Computed values

formula	system	theory	remark	result
anatase (TiO2)	Ge_Ti	r2SCAN with HSE06 band edges	the carriers may be the host's own; a charge may not be stable	highest stable charge 2 e
Ti(0001) at a terrace loading of 0.8 F/nm²	etch step *TiF + *F → TiF2(g) (the Ti is an adatom, and takes F from the terrace), 1.19 nm² supercell	RPBE//r2SCAN+rVV10	not checked against measurements; its electronic state is in doubt; r2SCAN+rVV10's magnetism here may be an artefact; the open-shell product is less sure	reaction energy (to the separated products) 3.27 eV; desorption energy of the gaseous product 2.73 eV; desorption energy of the gaseous product (from its lowest adsorbed form found) 3.26 eV